SnSe [R3m]; the study of doping limits (r2SCAN+rVV10, against HSE06's band edges); E$_{pin}$(p-type) − E$_{VBM}$ -0.62 eV; n-type doping limit below the conduction band minimum 0.18 eV